Computed values

Compound, Symmetry, Case, Theory, Remark, Result
"Langmuir–Hinshelwood step MoO2Br2* + Si* → MoO2Br* + SiBr* on Si-precovered (16.9 Si per nm²), Si-terminated tetragonal MoSi2(112)", -, 1.24 nm² cell, RPBE//rev-vdW-DF2, the layer has a lower arrangement that the search missed; the surface itself rearranges; the clean surface was searched harder than the layer, "change in transition-state energy from the clean surface, with both energies relative to the gas 0.04 eV"
"Si0.5Ge0.5(100)-p(2×2) (clean, asymmetric-dimer model)", -, "Si atom (bonded to 3 H and N; one of 3 alike) of intact adsorbed trisilylamine, coverage 0.82 per nm²", PBEsol ΔSCF on r²SCAN+rVV10 geometries, "not checked against measurements; one random arrangement of the alloy; at best metastable, as a reacted form is lower", ΔBE(Si 2p3/2) vs. Si bonded to 3 H and N in SiH3(NSi2H6)(g) -0.67 eV
exchange equilibrium [TiO(OH)4]^2- + C6H5NO2 <=> [TiO(C6H4NO2)(OH)3]^2- + H2O in aqueous medium, -, "ligand, in any protonation state: picolinate", PBE0-D3(BJ)/SMD//B3LYP-D4 with 12 explicit outer waters, "not checked against measurements, and ωB97M-V/SMD's mean absolute error on binding constants is 2.5 log units", log10(K_eq) at T = 25 °C 6.0
magnesium monoxide (MgO), -, "Sc_Mg-Al_Mg complex, charge +1, spin 1/2, about C2v symmetry, nucleus: O with 1 Al at 1.93 Å, 4 Mg at 2.05 to 2.35 Å and 1 Sc at 2.20 Å, 2.2 Å from the atom with the most spin, mean of 2 alike", DD-PBE0 on HSE06 geometries, -, ¹⁷O isotropic hyperfine coupling constant -7.48 MHz; ¹⁷O anisotropic HFCC A_aniso (A∥ = A_iso + 2A_aniso) -3.20 MHz; C_Q(¹⁷O) -1.36 MHz; spin density integrated over the atom's Voronoi cell 0.035 electrons
polar orthorhombic (Pca21) Hf0.5Zr0.5O2 with Zn on 3.12% of the cation sites and compensating vacancies on 1.56% of the O sites, -, "(111) film at -2% biaxial strain, one quasi-random Zr16Hf15ZnO63 cell, uniform polarization reversal with oxygen crossing the cation planes, through Pbcm", DFT-r2SCAN, not checked against measurements, "polarization switching barrier 140.1 meV per formula unit; ΔE between final and initial polarization states, E_final − E_initial, with dopants kept on their original sites 1.8 meV per formula unit; P_s along c (ΔP/2) 66.0 μC/cm2"
β-trisilicon tetranitride, -, "H_i-Al_Si complex, net spin 0 μB at charge 0 and 1 μB at charge -1, in a metastable form at charge -1", DFT-r2SCAN, one charge is never the lowest (negative U); one charge would lose its carrier to a band; from an extrapolated curve; such values missed their lab check, Franck–Condon relaxation energy in charge state -1 after a vertical transition from charge state 0 1.21 eV; mean number of phonons emitted (Huang–Rhys factor) on relaxing in charge state -1 from the charge 0 geometry 22
Si-N bond-breaking reaction in wet etching of silicon nitride by aqueous H3PO4 plus H3O⁺ (cluster model Si(NH2)(OH)2-NHSiH3), -, "3 further explicit waters, etchant at 1 mol/L, its parts already together, associative path", PBE0-D3(BJ)/SMD//B3LYP-D4, "this method missed its lab check; the change with temperature is unreliable; probably overstates the barrier, as another protonated group would leave first; ωB97M-V's Si-N barriers are far below those from measured etch rates", log10 of the Eyring rate constant per bond (s⁻¹) at 80 °C and 1 M preassociated etchant 9.1; log10 of the Eyring rate constant per bond (s⁻¹) at 160 °C and 1 M preassociated etchant 9.7
carborundum (SiC), P63mc, "substitutional Sc on the Si site at the Si-core vacancy-type Frank partial, 4H polytype, Burgers vector 1/4[0001], line along ⟨11-20⟩, fault plane (0001), lowest core structure found, one defect per 12.3 Å of line", HSE06 on r²SCAN geometries, "the same calculation in r2SCAN missed its lab check in Si; the clean core has a lower form, which was corrected for", "E_b to the dislocation (E_b > 0 attractive), E_F − E_VBM = 0.59 eV 4.10 eV; E_b to the dislocation (E_b > 0 attractive), E_F − E_VBM = 2.27 eV 2.12 eV"
BaTiO3 (perovskite), -, "(110) film at 0% biaxial strain, space group R3m, pseudocubic axes a ≤ b", DFT (LDA), "the same calculation in r2SCAN+rVV10 missed its lab check; the cell is polar, so this may be a frozen ferroelectric's response; r2SCAN+rVV10 missed a lab check of how strain shifts anatase's soft mode", a-axis soft-mode contribution normalized to the a-axis ionic dielectric constant 0.72; proportion of the ionic dielectric response along b arising from the soft phonon 0.72
GaAlSb2, P-4m2, "Re on Al's site, an ordered alloy, in the growth that favours it most, with chemical potentials relative to the elements of -0.21 eV for Re and -0.48 eV for Al", r²SCAN+rVV10 with HSE06 band edges, not checked against measurements, defect formation energy at the valence band maximum (q = +1) 3.15 eV; defect formation energy at the valence band maximum (q = 0) 3.36 eV; defect formation energy at the valence band maximum (q = -1) 4.52 eV; defect formation energy at the valence band maximum (q = -2) 6.06 eV; midgap formation energy 3.36 eV
beta-Ga2O3, C2/m, "Li on Ga's site next to a vacancy of O, charge -1, spin 1/2, on the O site with 3 Ga at a mean 1.91 Å and the Ga site with 6 O at a mean 2.00 Å, about C1 symmetry, nucleus: O with 4 Ga at 1.90 to 2.06 Å, 1.9 Å from the atom with the most spin", r²SCAN on HSE06 geometries, this charge is never the stable one; in a test radical the isotropic part was over 25% off the all-electron value, ¹⁷O isotropic hyperfine coupling constant -40.5 MHz; ¹⁷O anisotropic HFCC A_aniso (A∥ = A_iso + 2A_aniso) -8.27 MHz
monoclinic zirconium(IV) oxide, P21/c, "La_Zr-Hf_Zr complex, charge 0, spin 1/2, about C1 symmetry, nucleus: Zr with 7 O at 2.04 to 2.25 Å, 3.19 Å from the atom with the most spin", DD-PBE0 on HSE06 geometries, "a lower, rearranged state exists; the isotropic part lacks core polarization", ⁹¹Zr anisotropic hyperfine coupling constant b (A∥ = a + 2b) 0.14 MHz
clean Si(100)-p(2×2) with buckled dimers, -, "O atom (in O4Ru; bonded to Ru, and to Si of the surface; O-Ru 2.01 Å, O-surface Si 1.63 Å; one of 2 alike) of reacted RuO4 (inserted into a surface Si-Si bond), coverage 0.85 per nm²", PBEsol ΔSCF on r²SCAN+rVV10 geometries, "its lab check passed, but had no case like this; other products may be lower", binding energy E_b of the oxygen 1s level with respect to the vacuum level of the surface without adsorbates (calibrated to one measured line) 534.51 eV
amorphous SnO2, -, "one N2 molecule, at one cell's bottleneck, in a ring of 5 Sn and 5 O atoms, centred 1.75 Å from the nearest atom of the undisturbed glass, closest contact N to O 2.25 Å, at the transition state", r²SCAN+rVV10, "a learned potential made the glass; bonds of the glass change; for the intact gas, which may also react with the glass", net Bader charge on the molecule -0.15 e; separation of the bonded atoms in the molecule 1.119 Å; greatest distance moved by any atom of the glass 0.58 Å; strain energy of the glass network 2.18 eV
zircon-type ZrSiO4, -, "Y_Zr-P_Si complex, charge +1, spin 1/2, about Cs symmetry, nucleus: Si with 4 O at 1.59 to 1.69 Å, 1.69 Å from the atom with the most spin", DFT-HSE06, -, spin density integrated over the atom's Voronoi cell -0.015 electrons; s contribution to the site's PAW-sphere spin magnetisation -0.003 electrons; atomic p spin population ρ_p (PAW sphere) -0.010 electrons; d-orbital spin population in the atom's PAW sphere -0.004 electrons
perovskite-phase SrZrO3 with 1 gallium substituted for zirconium and 1 hydrogen interstitial for every 8 formula units, -, "lowest arrangement found, stress-free, space group P1, pseudocubic axes a ≤ b ≤ c", DFT (LDA), the same calculation in PBEsol on the r2SCAN+rVV10 structure missed its lab check, optical dielectric constant ε_opt (E ∥ a) 4.61; b-axis optical permittivity 4.59; electronic (ion-clamped) permittivity along c 4.53
cobalt metal (Co), Fm-3m, "freestanding 1.84-nm-thick (110)-oriented thin film, 15 atomic layers", r²SCAN on rescaled PBEsol geometries, not checked against measurements, formation energy per atom relative to the parent bulk crystal at 0 K 0.197 eV atom⁻¹; effective surface energy γ_eff at 0 K (excess energy per nominal area) 2.71 J/m²
"MoSSe bilayer undergoing AbA BcB → AbA CaC interlayer sliding, layers S-Mo-Se (lower) and Se-Mo-S (upper) counted from the bottom", -, "at -2% biaxial strain, sites lettered from the bottom, anions in capitals", rev-vdW-DF2, not checked against measurements, "lattice constant (fixed at the monolayer value under this strain) 3.163 Å; change in electrostatic potential difference across the slab (vacuum above minus vacuum below) 63.1 mV; switchable 2D polarization (half the absolute change in out-of-plane dipole moment per unit area) 0.279 pC/m; C11 (2D, monolayer) 146.8 N/m; C12 (2D, monolayer) 31.5 N/m"
hydroxyl-covered m-HfO2(001) bearing 7.6 bridging OH/nm², -, "ordered monolayer of the silanetriol C4H12O3Si (O-H* + R-Si(OH)3 → O-Si(OH)2R* + H2O, R = butyl), 3.79 molecules per nm², 1 per cell", BEEF-vdW on rev-vdW-DF2 geometries, not checked against measurements; the silanes aren't cross-linked, "ΔE_rxn per molecule (vs uncoated surface + gas, negative if favourable) -0.82 eV"
crystalline InGaZnO4 (R3m) at a substitutional Te doping level of 1.4×10²¹/cm³ (In-site fraction 11.1%), -, "crystal with Ga and Zn in separate layers, periodic array of neutral dopants, at the undoped r2SCAN lattice, site symmetry m, no spin-orbit coupling", TASK on r²SCAN geometries, "not checked against measurements; another form is close in energy, and other methods may prefer it; one dopant per cell can't show mixed charge states", number of free electrons per dopant atom 1
tetragonal polymorph of HfO2 (P42/nmc) with 6.25% of its cation sites taken by Ba and 6.25% by W, -, "stress-free, one quasi-random Hf28Ba2W2O64 cell", r²SCAN+rVV10, "this method missed its lab check; the tetragonal cell is distorted, and is tetragonal only on average", "energy difference from the polar Pca2_1 phase, E − E(Pca2_1) -5.5 meV per formula unit"
interstitial H near the interface of amorphous Al2O3 on ZnO(11-20), -, "1.8 Å into the amorphous Al2O3 from interface 1, bonded to 1 O at charge +1, bonded to 1 Al at charge -1", HISS, one site in one model; not converged with the cell's size; the same calculation in HSE06 missed its lab check, U_eff (q = 0) -3.98 eV
Ni-for-Al substitution at the Σ5 (310)[001] STGB of θ-CuAl2, -, one solute atom per 0.91 nm², DFT-r2SCAN, not checked against measurements, "Rice-Wang change in work of separation per solute atom, solute at its most stable site on either fracture surface (negative if embrittling) 0.44 eV; solute-induced change in work of separation, with the solute at its most stable site on either fracture surface 0.08 J/m²; energy to transfer the solute from a substitutional site in bulk CuAl2 to its most stable site on either fracture surface -0.51 eV"
short-circuited Pt(111)/wurtzite Al0.67Sc0.33N(0001)/Pt(111) capacitor, -, "8 cation planes thick, ordered alloy with zigzag chains of the rarer cation, fcc Pt strained to fit the film, single domain, with 1/3 O added for each outermost cation at its top interface, polarized toward the top interface", TASK on r²SCAN+rVV10 geometries, not checked against measurements; an interface reacted, n-type Schottky barrier shift at the top interface with respect to the stoichiometric case -1.43 eV